Calculated properties

1. YAlO3 (R-3c, No. 167): r²SCAN+rVV10 net spin moment 0.00 μB/atom
2. YHfRh2 (Cmcm, No. 63): r²SCAN+rVV10 net spin moment 0.00 μB/atom